First-principles data

r²SCAN run on LaPuBr6 in P-3 (remark: doubtful: it includes the strain energy of another functional's geometry) finished: alloy formation enthalpy from the P63/m parent compounds PuBr3 and LaBr3 = 3.857 meV/atom